First-principles data

Q: What does r²SCAN give for a neutral silicon vacancy (next to 2 Ge and 2 Si) in tetragonal Si₃Ge₂Sn (No. 119) (30-atom cell, from the pure elements) (remark: doubtful: a label or description may not fit the structure that was computed)?
A: The E_f is 1.17 eV.

Task: estimate the PET-MAD-S 1.6 (machine-learned potential) result for orthorhombic TaCa₃N₃ (001) (No. 63) (7.6 Å film).
Answer: specific surface energy 0.87 J/m²

Task: estimate the r²SCAN result for orthorhombic InAl₅P₂As₃Sb (No. 25) (remark: doubtful).
Answer: electron effective mass 0.32 mₑ

Task: estimate the r²SCAN result for tetragonal Mn₂VNb (No. 123).
Answer: computed bandgap 0.00 eV